Computed values

According to LAK ΔSCF on r2SCAN geometries, an O atom (of a hydroxyl; neighbours Zn at 2.06 Å (which has 5 O), Zn at 2.14 Å (6 O), In at 2.18 Å (6 O); H at 0.972 Å; 0.97 Å from the defect) at interstitial H (charge +1; as a hydroxyl; nearest metals Zn at 2.5 Å, Zn at 2.5 Å, Zn at 2.5 Å, In at 2.7 Å and In at 2.8 Å) in amorphous indium-zinc oxide (1:1 In:Zn) (remark: a learned potential made the glass; includes a lasting rearrangement of the glass; without the cell's charged background, about 0.2 eV higher per unit of positive charge) has an O 1s core-level binding energy shift relative to the O average in the defect-free film of 1.85 eV.
At the HSE06 ΔSCF on r2SCAN geometries level, an O atom (of a hydroxyl; neighbours Ga at 1.86 Å (which has 4 O), Ga at 2.04 Å (5 O); H at 1.007 Å; 1.01 Å from the defect) at interstitial H (charge +1; as a hydroxyl; nearest metals Ga at 2.3 Å, Ga at 2.5 Å, Zn at 2.6 Å, Ga at 2.6 Å and Zn at 3.1 Å) in amorphous gallium-zinc oxide (5:1 Ga:Zn) (remark: a learned potential made the glass; without the cell's charged background, about 0.2 eV higher per unit of positive charge) shows an O 1s core-level binding energy shift relative to the O average in the defect-free film of 0.93 eV.
According to HSE06 ΔSCF on r2SCAN geometries, a random atom in amorphous oxide with a metal composition of In:Ga:Zn = 1:3:6 (defect-free) (remark: not checked against measurements; a learned potential made the glass) has an O 1s XPS binding energy shift from the oxygen average of the defect-free film, mean of the 9 sites coordinated to 1 Ga and 2 Zn of -0.18 eV, an O 1s XPS binding energy shift from the oxygen average of the defect-free film, mean of the 9 sites coordinated to 1 Ga and 3 Zn of 0.01 eV, an O 1s XPS binding energy shift from the oxygen average of the defect-free film, mean of the 3 sites coordinated to 1 In and 2 Ga of 0.29 eV, a ΔEB(O 1s) relative to the O average in the defect-free film (mean of the 6 sites coordinated to 1 In, 1 Ga and 1 Zn) of -0.12 eV, a ΔEB(O 1s) relative to the O average in the defect-free film (mean of the 7 sites coordinated to 1 In, 1 Ga and 2 Zn) of -0.03 eV and an O 1s XPS binding energy shift from the oxygen average of the defect-free film, mean of the 3 sites coordinated to 1 In and 2 Zn of -0.77 eV.
At the HSE06 ΔSCF level, an O atom (bonded to 2 Si at 1.65 Å with an angle of 127°; 2.5 Å from the defect's centre; 1.4 Å into the Si0.5Ge0.5 from the interface) at interstitial H (charge 0; spin moment 1 μB; 0.6 Å into the amorphous SiO2 from the interface) in a stack of SiO2 on Si0.5Ge0.5(001) strained to Si (remark: atoms' shifts narrowly missed their lab check; one small model of the interface; the alloy is an ordered stand-in; the mean of any spin-split line; includes a wider rearrangement of the stack; includes this model's interface dipole) shows a ΔEB(O 1s) referenced to the average line position inside the a-SiO2 layer without the defect of -1.34 eV.
According to r2SCAN ΔSCF on HSE06 geometries, an O atom (bonded to 1 Si at 1.69 Å, 1 Ga at 1.87 Å and 1 In at 2.33 Å; 3.0 Å from the defect's centre; 0.1 Å into the amorphous InGaZnO4 from the interface) at an O vacancy with added S (charge 0; 1.5 Å into the amorphous InGaZnO4 from the interface) in a stack of amorphous SiO2 film on amorphous InGaZnO4 (remark: atoms' shifts narrowly missed their lab check; one small model of the interface) has a ΔEB(O 1s) referenced to the average line position inside the a-InGaZnO4 layer without the defect of 1.17 eV.
At the HSE06 ΔSCF level, an O atom (bonded to 1 W at 1.77 Å and 1 Zn at 2.22 Å with an angle of 101°; bonded to the added W; 6.4 Å into the amorphous In3GaZn2O8 from the other interface) at W on In's site with added H (charge +4; 7.1 Å into the amorphous In3GaZn2O8 from the interface) in a stack of amorphous Al2O3 film on amorphous In3GaZn2O8 (remark: atoms' shifts narrowly missed their lab check; one small model of the interface; includes a wider rearrangement of the stack) shows a ΔEB(O 1s) referenced to the average line position inside the a-In3GaZn2O8 layer without the defect of 1.48 eV.
At the HSE06 ΔSCF level, an O atom (bonded to 2 Al at 1.80 to 1.88 Å, 1 Ga at 1.86 Å and 1 Zn at 1.99 Å; 4.6 Å from the defect's centre; 0.1 Å into the amorphous Al2O3 from the interface) at an O vacancy (charge +2; 0.2 Å into the amorphous InGa3Zn2O8 from the interface) in a stack of amorphous Al2O3 on amorphous InGa3Zn2O8 (remark: atoms' shifts narrowly missed their lab check; one small model of the interface; includes a wider rearrangement of the stack) shows a defect-induced shift in the O 1s binding energy of the same atom of 1.16 eV.
At the r2SCAN ΔSCF level, an O atom (neighbours Zn at 2.03 Å (which has 5 O), In at 2.06 Å (5 O), In at 2.14 Å (5 O), In at 2.34 Å (6 O)) in amorphous oxide with a metal composition of In:Ga:Zn = 5:1:6 (defect-free, quenched sample 5) (remark: not checked against measurements; a learned potential made the glass) shows an O 1s core-level binding energy shift relative to the O average in the defect-free film of 0.07 eV.
According to LAK ΔSCF on r2SCAN geometries, an O atom (neighbours Ga at 1.84 Å (which has 4 O), In at 2.17 Å (5 O), In at 2.44 Å (6 O), In at 2.49 Å (5 O); 2.49 Å from the defect) at an O vacancy with one H 2.1 Å away (charge -1; as H on metal; the missing O was bonded to 1 In and 2 Ga; the metals nearest to the vacant site are Ga at 1.6 Å, Ga at 1.6 Å, In at 2.3 Å, Ga at 3.5 Å and Ga at 3.8 Å) in amorphous oxide with a metal composition of In:Ga:Zn = 2:3:1 (remark: not checked against measurements; a learned potential made the glass; metals trap two of the electrons, and in HSE06 such forms are almost never as stable as charge +1; without the cell's charged background, about 0.2 eV higher per unit of positive charge) has an O 1s core-level binding energy shift relative to the O average in the defect-free film of -0.34 eV.
At the HSE06 ΔSCF on r2SCAN+rVV10 geometries level, an O atom (bonded to H and C, and to Si of the surface; donating an H bond to O) of intact adsorbed hexafluoroacetylacetone (enol) on bare (0001)-oriented β-Si3N4 surface (coverage 0.67 per nm²) (remark: not checked against measurements; the surface is metastable, as it has a lower form; at best metastable, as a reacted form is lower) shows an O 1s binding energy shift referenced to the O bonded to H and C in gas-phase Hhfac of -0.35 eV.
According to HSE06 ΔSCF on r2SCAN geometries, a pair made of a Ge substitutional on Y and a Ge substitutional on Y (Ge_{Y}–Ge_{Y}) in cubic Y2O3 in Ia-3, No. 206 (charge +2, on the Y site with 6 O at 2.25 to 2.33 Å, atom: O with 1 Ge at 1.82 Å and 3 Y at 2.44 to 2.58 Å, 1.8 Å from the defect) (remark: such values missed their lab check) has a ΔBE(O 1s) vs. defect-free bulk of 1.53 eV.
At the PBEsol ΔSCF on HSE06 geometries level, an O atom (bonded to 1 H at 0.98 Å, 1 Si at 1.66 Å and 1 Hf at 2.35 Å; bonded to the added H; 0.7 Å into the amorphous SiO2 from the interface) at interstitial H (charge +1; 0.9 Å into the amorphous SiO2 from the interface) in a stack of amorphous HfO2 on amorphous SiO2 (remark: atoms' shifts narrowly missed their lab check; one small model of the interface; includes this model's interface dipole) shows a ΔEB(O 1s) referenced to the average line position inside the a-HfO2 layer without the defect of 2.87 eV, an initial-state component of the O 1s binding-energy shift, referenced to the average peak position inside the pristine a-HfO2 of 1.49 eV and an O 1s binding energy shift arising from final-state effects, relative to the average line inside the amorphous HfO2 in the absence of the defect of 1.38 eV.
At the r2SCAN ΔSCF level, a pair made of H in an interstitial position and H in an interstitial position (H_{i}–H_{i}) in cubic Sc2O3 (charge 0, atom: O with 4 Sc at 2.07 to 2.17 Å, 2.2 Å from the defect) (remark: such values missed their lab check) shows a ΔBE(O 1s) vs. defect-free bulk of -0.10 eV, an initial-state term of ΔEB(O 1s) (defective minus perfect crystal) of -0.08 eV and a final-state term of the O 1s CLS (referenced to the defect-free bulk) of -0.02 eV.
At the HSE06 ΔSCF on r2SCAN geometries level, a pair made of a S substitutional on C and an O substitutional on C (S_{C}–O_{C}) in 4H-SiC (4H polytype, charge +2, on the C site with 4 Si at 1.89 Å, atom: O with 3 Si at 1.76 to 1.95 Å, part of the defect) (remark: such values missed their lab check) shows an O 1s BE shift referenced to the oxygen-on-carbon defect with charge +2 of -1.09 eV.
According to r2SCAN ΔSCF, an O atom (neighbours Ga at 1.86 Å (which has 4 O), Ga at 1.87 Å (5 O), In at 2.05 Å (5 O); 3.35 Å from the defect) at an O vacancy (charge 0; the missing O was bonded to 1 In and 2 Ga; nearest metals Ga at 1.3 Å, Ga at 1.4 Å, In at 2.6 Å, Ga at 3.3 Å and In at 3.7 Å) in amorphous indium-gallium oxide (1:5 In:Ga) (remark: not checked against measurements; a learned potential made the glass) has an O 1s core-level binding energy shift relative to the O average in the defect-free film of 0.19 eV.
At the PBEsol ΔSCF on HSE06 geometries level, an O atom (bonded to 3 Hf at 2.05 to 2.28 Å; 4.0 Å from the defect's centre; 2.8 Å into the amorphous HfO2 from the interface) at an O vacancy with added 2 H (charge 0; at the interface) in a stack of HfO2/Si(001) (remark: atoms' shifts narrowly missed their lab check; one small model of the interface) shows a ΔEB(O 1s) referenced to the average line position inside the a-HfO2 layer without the defect of -0.60 eV, an initial-state component of the O 1s binding-energy shift, referenced to the average peak position inside the pristine a-HfO2 of -0.40 eV and an O 1s binding energy shift arising from final-state effects, relative to the average line inside the amorphous HfO2 in the absence of the defect of -0.20 eV.